Simulation summary

| formula | case | method | remark | isotropic component of the ¹⁷⁷Hf hyperfine tensor [MHz] | ¹⁷⁷Hf anisotropic hyperfine parameter b (A∥ = a + 2b) [MHz] |
|---|---|---|---|---|---|
| monoclinic HfO₂ | vacant oxygen site (Va_O), charge -2, spin 1, on the O site with 4 Hf at a mean 2.20 Å, about C1 symmetry, nucleus: Hf with 6 O at 2.09 to 2.25 Å, 3.25 Å from the atom with the most spin | HSE06 | hardly checked against measurements for such a metal; the ground state is unsure; the orbital term is left out, and may be large; the isotropic part lacks core polarization | -5.85 | 3.26 |